Calculated properties

* CoSi in P2_13, no. 198, unsupported (100) film with a thickness of 1.75 nm, made, 32-atomic-layer slab, Co/Si termination on both sides, each cut 1.32 Å above the adjacent Co/Si layer: r2SCAN meta-GGA (remark: magnetic here, unlike the bulk, perhaps spuriously; functionals differ widely on its moments) maximum magnetic moment per atomic site 1.28 Bohr magnetons, minimum local magnetic moment (negative if antiparallel to the largest) -0.10 Bohr magnetons, signed sum of atomic magnetic moments in the 32-atom cell 5.36 Bohr magnetons
* NbAs in I4_1md, no. 109, unsupported (001) film with a thickness of 2.36 nm, made, 16-atomic-layer slab, asymmetrically terminated, topmost layer Nb: PBEsol on rescaled r2SCAN geometries maximum magnetic moment per atomic site 0.77 Bohr magnetons, minimum local magnetic moment (negative if antiparallel to the largest) -0.02 Bohr magnetons, signed sum of atomic magnetic moments in the 16-atom cell 0.78 Bohr magnetons
* Ru in P6_3/mmc, no. 194, isolated [2-1-10] wire in vacuum, 1.21 nm in diameter,, 23 atoms in one repeat length: PBEsol on rescaled r2SCAN geometries (remark: functionals differ widely on its moments; its moments gain little, and may vanish with more k-points) maximum magnetic moment per atomic site 0.00 Bohr magnetons
* RuAl in Pm-3m, no. 221, isolated [111] wire in vacuum, 1.56 nm in diameter,, wire stoichiometry Al37Ru37, 74 atoms in the 1D unit cell: RPBE on rescaled r2SCAN geometries (remark: functionals differ widely on its moments) maximum magnetic moment per atomic site 0.26 Bohr magnetons, minimum local magnetic moment (negative if antiparallel to the largest) -0.02 Bohr magnetons, signed sum of atomic magnetic moments in the 74-atom cell 3.28 Bohr magnetons